Simulation summary

Calculations on Ge lattice diffusion in face-centred cubic Rh with PBEsol (remark: the same calculation in r2SCAN missed its lab check) yield a migration barrier of the pair of substitutional Ge and a vacancy on Rh sites of 1.63 eV.